First-principles data

## Zr$_{3}$W$_{3}$Al$_{2}$C$_{4}$ (P$\bar{3}$m1), neutral antisite carbon on the aluminum sublattice, 48-site supercell, all Δμ = 0 relative to the elemental phases
HSE06 hybrid DFT results
remark: doubtful: it includes the strain energy of another functional's geometry
E$_{form}$: 4.38 eV

## MnHfAs2O8 (I-4m2), neutral O vacancy (2-fold site), 36-atom cell, from the pure elements
r²SCAN+rVV10 results
remark: not the ground state
E$_{form}$: 2.69 eV

## Cd$_{2}$HgSeTe$_{2}$ (C2), neutral antisite mercury on the tellurium sublattice, 24-site supercell, all Δμ = 0 relative to the elemental phases
r2SCAN meta-GGA results
E$_{form}$: 1.52 eV

## Ga8TeSe5S2 (Pm), neutral Te interstitial, 32-atom cell, from the pure elements
DFT-LDA results
remark: doubtful: it includes the strain energy of another functional's geometry
E$_{form}$: 1.49 eV

## In3Ga3As2Sb4 (P3m1), neutral In interstitial, 36-atom cell, from the pure elements
r²SCAN+D4 results
remark: doubtful
E$_{form}$: 1.75 eV

## TiSiO$_{4}$ (F$\bar{4}$3m), neutral silicon vacancy, 24-site supercell, all Δμ = 0 relative to the elemental phases
WC results
E$_{form}$: 15.80 eV

## MgPtCu4 (F-43m), neutral Cu-on-Mg antisite, 24-atom cell, from the pure elements
DFT (PBEsol) results
E$_{form}$: 1.51 eV

## AuMn3N (Pm-3m), neutral N-site vacancy, 35 atoms per supercell, pure elements as reference
MACE-MPA-0 (machine-learned potential) results
remark: not the ground state
E$_{form}$: 1.82 eV

## Ti$_{2}$MoAu (P4/mmm), neutral gold vacancy, 32-site supercell, all Δμ = 0 relative to the elemental phases
PET-OMat-S (machine-learned potential) results
E$_{form}$: 2.29 eV

## Sr$_{4}$Sb$_{3}$ (I$\bar{4}$3d), neutral antisite antimony on the strontium sublattice, 28-atom supercell, Sr-rich conditions
DFT-LDA results
E$_{form}$: 4.85 eV

## Sn$_{5}$Ge$_{9}$Si$_{2}$ (Cm), neutral tin vacancy (site 2 of 5), 48-site supercell, all Δμ = 0 relative to the elemental phases
PET-OMat-S (machine-learned potential) results
E$_{form}$: -0.06 eV

## FePt$_{4}$Ni$_{3}$ (I4/mmm), neutral iron vacancy, 32-site supercell, all Δμ = 0 relative to the elemental phases
SevenNet-0 (machine-learned potential) results
E$_{form}$: 0.74 eV